{"compound": "GaInLa2O6", "space_group": "No. 14", "method": "SevenNet-l3i5 (machine-learned potential)", "transverse sound velocity vt of the polycrystalline aggregate [km/s]": 2.973, "θD from the mean sound velocity [K]": 417.6}
{"compound": "Al2In3P3Sb2", "space_group": "No. 44", "method": "DFT (PBEsol)", "volume [Å³/atom]": 26.6}